Simulation summary

Compound & Case & Method & Remark & O K-edge XAS peak cross-section (1st of 2 peaks) [Mb] & O K-edge XAS peak cross-section (peak 2 of 2) [Mb] \\
\hline
amorphous InGaZnO₄ with a low mass density of 4.75 g cm⁻³ & O atom (neighbours Ga at 1.83 Å (which has 4 O), Zn at 1.86 Å (3 O), Ga at 1.92 Å (3 O); 2.27 Å from the defect) at an O vacancy (charge 0; the missing O was bonded to 1 In, 1 Ga and 1 Zn; nearest metals Ga at 1.5 Å, In at 1.9 Å, Zn at 2.2 Å, Ga at 3.3 Å and Ga at 3.4 Å), spectrum broadened by 1 eV, photon energies calibrated using the experimental ZnO peak & r2SCAN with a full core hole & not checked against measurements; a learned potential made the glass & 1.06 & 0.95 \\